Crystal, Space group, Theory, Remark, Result
CaMn2NAs, "Cmcm, #63", r²SCAN, not the ground state; doubtful: it relaxed to a cell whose proportions differ from the given one's by over 8%, isotropic Poisson ratio (VRH) 0.205; longitudinal wave speed c_L in a polycrystal 5.522 km s⁻¹; v_t (polycrystal) 3.363 km s⁻¹; elastic Debye temperature θ_D 445.5 K
LaAu2Cd2, Fmmm, HSE06, -, electronic density of states near the Fermi level (within about 0.4 eV) 0.439 states/eV per atom; maximum zone-centre phonon frequency ω_max of the modelled cell 161.4 1/cm